Simulation summary

optB86b-vdW run on Mo3SClF23 in I4mm finished: net magnetic moment = 0.00 μB per atom
r2SCAN+rVV10 run on AgCuZrTe3 in C2/m, No. 12 finished: density = 6.73 g/cm³, energy above competing phases = -6 meV/atom, cohesive energy = 4.05 eV/atom
the study of adsorption in HSE06+D4 (starting from r2SCAN's structures) run on Sr6Si2O9Te in Fm-3m, No. 225, (331) surface plane finished: adsorption energy of H by HSE06+D4 = -1.39 eV
DFT-LDA run on Rh4Be3 in I4/mmm, No. 139 finished: formation energy = -0.52 eV per atom